crystal  symmetry  method  surface energy per unit area [J/m^2]
(001)-oriented SbPS4 surface  P-1, triclinic  r2SCAN+rVV10  0.1
(101)-oriented Hg8Cd3MoTe12 surface  P1, triclinic  r2SCAN+rVV10  0.3